NaW3O9 in P6/mmm
functional: DFT (LDA)
density of states N(E) averaged over approximately EF ± 0.4 eV: 0.143 states/eV per atom

rhombohedral gallium(III) phosphide (GaP) in R-3m, #166, (11-20) in-plane biaxial strain of +1%
functional: AM05
E(ε) − E(0): 2.280 meV atom⁻¹
⟨σ∥⟩ (tension positive): 1.728 GPa